Calculated properties

Compound  Space group  System  Functional  Remark  Surface energy [J/m²]
Na2InAlGe4  Cc  (101) surface  r²SCAN+rVV10  may be polar  0.83
Zn3InAlO6  R3m  (10-11) surface  DFT (r2SCAN)  -  1.15
SrNiAl4Si2(10-17) surface  R-3m  non-spin-polarized  DFT (r2SCAN)  -  1.10
lanthanum monosulfide (LaS)  P63/mmc  (20-21)-oriented surface  DFT (r2SCAN)  -  0.83